Computed values

## Pt<sub>2</sub>Al (space group Pnma)
rev-vdW-DF2 results
energy of a Pmma structure above this one: 0.000 eV/atom